| Formula | Case | Theory | Remark | Result |
|---|---|---|---|---|
| clean Si(111)-2×2 with adatoms | band of the antisymmetric deformation of GeH3 bonded to Si (2 modes per cell) at the reacting site after the step GeH4(g) → GeH3* + H* (at an adatom and the nearest rest atom (bare Si and bare Si)), supercell cross-section 1.5 nm² | PBEsol | not checked against measurements; the product may have lower forms | infrared band strength per cell for out-of-plane polarisation 0.0 km/mol |
| GaN(0001), with OH on three in four of the top Ga atoms and H2O on the rest | band of the O-H stretch of weakly hydrogen-bonded OH bonded to Ga (5 modes per cell), 1.0 nm² cell | rev-vdW-DF2 | not checked against measurements; the slab has an unscreened polarization field | infrared band strength per cell for out-of-plane polarisation 28 km/mol |
| AlN(10-10) slab with a single H adsorbed on every top-layer N and a single NH<sub>2</sub> on every top-layer Al | band of the antisymmetric C-H stretch of CH3 bonded to N (the lower in wavenumber of 2 such; one mode per cell) at the reacting site after the step N-H* + Hf(NEtMe)4 → N-Hf(NEtMe)3* + HNEtMe, supercell cross-section 0.9 nm² | PBEsol | not checked against measurements; the product may have lower forms; rough, from few k-points | infrared intensity per cell, sum of the two in-plane polarizations 43 km/mol |
| β-Si<sub>3</sub>N<sub>4</sub>(0001) with 6.0 NH<sub>2</sub>/nm² and 6.0 NH/nm² | band of the antisymmetric N-H stretch of weakly hydrogen-bonded NH2 bonded to Si (2 modes per cell) at the reacting site before the step N-H* + SiMe2(NMe2)2 → N-SiMe2(NMe2)* + HNMe2, supercell cross-section 1.5 nm² | rev-vdW-DF2 | not checked against measurements | infrared band strength per cell for out-of-plane polarisation 7.2 km/mol |
| alpha-cristobalite SiO<sub>2</sub> (101) surface carrying 4.9 × 10¹⁴ single silanols/cm² | band of the O-H stretch of OH bonded to Si (3 modes per cell) at the reacting site before the step O-H* + HfBr4 → O-HfBr3* + HBr, supercell cross-section 1.6 nm² | PBEsol | not checked against measurements | infrared band strength per cell for out-of-plane polarisation 4.5 km/mol |
| hydroxylated m-HfO<sub>2</sub>(-111) (2.3 terminal OH and 2.3 μ-OH per nm²) | band of the O-H stretch of OH bonded to two Hf (one mode per cell) at the reacting site after the step OH* + EtSH → SEt* + H2O, supercell cross-section 1.3 nm² | PBEsol | not checked against measurements; the product may have lower forms; rough, from few k-points | infrared intensity per cell, sum of the two in-plane polarizations 64 km/mol |
| 4H-SiC(0001) passivated with one OH group per surface silicon | band of the O-H stretch of hydrogen-bonded OH bonded to Si (one mode per cell) at the reacting site after the step O-H* + SiMe3(NMe2) → O-SiMe3* + HNMe2, supercell cross-section 1.0 nm² | PBEsol | not checked against measurements; an idealized termination; the product may have lower forms | infrared band strength per cell for out-of-plane polarisation 86 km/mol |